DFT results

YAuO₃ (P2₁/m) by r²SCAN => E_above_hull 6 meV/atom, E_coh per atom 5.29 eV per atom, ρ 8.66 g/cc, E_form (SOC) -2.094 eV per atom